First-principles data

Task: estimate the DD-PBE0 on HSE06 geometries result for Ge_Si-Te_Si in Si (charge +1, spin 1/2, about C3v symmetry, nucleus: Si with 4 Si at 2.35 to 2.36 Å, 10.06 Å from the atom with the most spin, mean of 3 alike) (remark: probably depends on the cell's size; sensitive to the k-mesh; the isotropic part lacks core polarization).
Answer: isotropic ²⁹Si hyperfine coupling a -16.3 MHz and axial ²⁹Si hyperfine coupling b (A∥ = a + 2b) -0.27 MHz

Q: What does PBEsol on HSE06 geometries give for Al_Si-Al_Si in 3C-SiC (3C polytype, charge -1, spin 1/2, about C2v symmetry, nucleus: Si with 4 C at 1.83 to 1.89 Å, 1.83 Å from the atom with the most spin, mean of 2 alike) (remark: the isotropic part lacks core polarization)?
A: The isotropic ²⁹Si hyperfine coupling a is 12.3 MHz and the axial ²⁹Si hyperfine coupling b (A∥ = a + 2b) is 0.04 MHz.